{"formula": "baddeleyite-type HfO2", "case": "complex of tin on the hafnium site and a vacant oxygen site, O site type: 3 × Hf at mean 2.08 Å, spin polarization 1 μB at q = +1 and 0 μB at q = 0", "xc": "DFT-r2SCAN", "remark": "one charge is never the lowest (negative U); such barriers missed their lab check, and real ones can be far lower", "classical electron-capture energy barrier from the crossing of the configuration-coordinate curves, initial charge +1 [eV]": 0.51, "Marcus barrier for electron capture in charge state +1 [eV]": 0.33}